An In-for-Mg substitution (InMg) (next to 4 Mg and 4 Zr) in Mg2ZrRh (F-43m, #216) (substitution level 1/16) was studied in PBEsol, where its DOS within ~0.4 eV of EF equals 0.791 states/eV per atom.
Within BLYP, Pd2SbTe3 (P-3, #147) is found to have a DOS within ~0.4 eV of EF of 0.479 states/eV per atom.
A Sb-for-Rh substitution (Sb_Rh) in L12 VRh3 (substitution level 1/24) was studied in r2SCAN, where its DOS within ~0.4 eV of EF equals 0.752 states/eV per atom.
Within r2SCAN, a Li-for-Cu substitution (LiCu) (4-fold site) in Sr2AgCu3As4 (C222, #21) (substitution level 1/9) is found to have a DOS within ~0.4 eV of EF of 0.330 states/eV per atom.
Within BEEF-vdW, neutral Ar at an interstitial site (Ar_i) in Y10Ga3Bi3 (P-62m, #189) (32-atom simulation cell) is found to have a DOS within ~0.4 eV of EF of 0.784 states/eV per atom.
A Cr-for-Ti substitution (CrTi) in HfTi2N (Cmmm, #65) (substitution level 1/18) was studied in PBEsol, where its DOS within ~0.4 eV of EF equals 0.558 states/eV per atom.
A Ti-for-Co substitution (TiCo) in Heusler MnCo2Ge (substitution level 1/16) was studied in r2SCAN, where its DOS within ~0.4 eV of EF equals 0.368 states/eV per atom, its electron spin polarization in an energy window around EF equals 32.11 %, its total spin magnetic moment of the cell equals 40.97 Bohr magnetons and its largest local magnetic moment (spin contribution) equals 3.309 Bohr magnetons.
Bi substituting for Al in Nb2AlC MAX phase (P63/mmc) (1 in 8) was studied in BEEF-vdW, where its DOS within ~0.4 eV of EF equals 0.413 states/eV per atom.
A Ga-for-Zn substitution (GaZn) in Mg6ZnAl (C2/m, #12) (substitution level 1/4) was studied in HSE06, where its DOS within ~0.4 eV of EF equals 0.316 states/eV per atom.
Within HSE06, ScZrGa4 (F-43m, #216) is found to have a DOS within ~0.4 eV of EF of 0.331 states/eV per atom.
Within PBEsol, a neutral Sb vacancy in ZrNbSb (Pnma) (24-atom cell) is found to have a DOS within ~0.4 eV of EF of 0.612 states/eV per atom.
Within HSE06, the neutral Se vacancy (VSe) in a sheet of Nb3Se2 (45-atom simulation cell) is found to have a DOS within ~0.4 eV of EF of 0.353 states/eV per atom.
An Ag-for-Pd substitution (AgPd) (site 2 of 4) in Co3Pd2 (P3m1, #156) (8.33% Ag-doped) was studied in r2SCAN, where its DOS within ~0.4 eV of EF equals 0.792 states/eV per atom, its electron spin polarization in an energy window around EF equals -65.24 %, its total spin magnetic moment of the cell equals 37.52 Bohr magnetons and its largest local magnetic moment (spin contribution) equals 2.119 Bohr magnetons.
Within LDA, a Cr-for-Mn substitution (CrMn) in MnNi3S4 (P-43m, #215) (substitution level 1/4) is found to have a DOS within ~0.4 eV of EF of 0.669 states/eV per atom.
Within r2SCAN, a Nb-for-U substitution (NbU) in Ba2UCoO6 (Fm-3m, #225) (substitution level 1/4) (remark: doubtful) is found to have a DOS within ~0.4 eV of EF of 0.322 states/eV per atom and an electron spin polarization in an energy window around EF of -89.34 %.
Within PBEsol, ScAgCuAl (F-43m, #216) is found to have a DOS within ~0.4 eV of EF of 0.404 states/eV per atom.
A Ni-for-Cr substitution (NiCr) in CrMnRh4Al2 (P4/mmm, #123) (substitution level 1/4) was studied in r2SCAN, where its DOS within ~0.4 eV of EF equals 0.426 states/eV per atom, its electron spin polarization in an energy window around EF equals 54.99 %, its total spin magnetic moment of the cell equals 28.17 Bohr magnetons and its largest local magnetic moment (spin contribution) equals 3.933 Bohr magnetons.
A Bi-for-Sn substitution (BiSn) in HfNi6Sn (P4/mmm, #123) (substitution level 1/4) was studied in rev-vdW-DF2 (remark: doubtful: the average over energy may be far from the value at the Fermi level itself, and can even change the other way), where its DOS within ~0.4 eV of EF equals 0.485 states/eV per atom.
A neutral Ca interstitial in CaIn2Ga2 (I4/mmm) (25-atom cell) was studied in HSE06, where its DOS within ~0.4 eV of EF equals 0.327 states/eV per atom.
Within r2SCAN, Ti2Co6B (Fm-3m, #225) (remark: doubtful) is found to have a DOS within ~0.4 eV of EF of 0.364 states/eV per atom, an electron spin polarization in an energy window around EF of -49.45 % and a largest local magnetic moment (spin contribution) of 0.792 Bohr magnetons.
ordered CaMg0.5Zn1.5 (P6_3/mmc, #194) was studied in r2SCAN, where its DOS within ~0.4 eV of EF equals 0.505 states/eV per atom.
Within HSE06, a neutral Co-on-Hf antisite in HfCo2Ga (Fm-3m) (32-atom cell) is found to have a DOS within ~0.4 eV of EF of 0.442 states/eV per atom, an electron spin polarization in an energy window around EF of -16.03 %, a total spin magnetic moment of the cell of 21.07 Bohr magnetons and a largest local magnetic moment (spin contribution) of 2.187 Bohr magnetons.
PdWP2 (P6_3/mmc, #194) was studied in r²SCAN+SOC, where its DOS within ~0.4 eV of EF equals 0.263 states/eV per atom.
A Sn-for-In substitution (SnIn) in ordered In0.25Ga0.75 (P4mm, #99) (substitution level 1/8) was studied in OFR2 (remark: doubtful), where its DOS within ~0.4 eV of EF equals 0.370 states/eV per atom.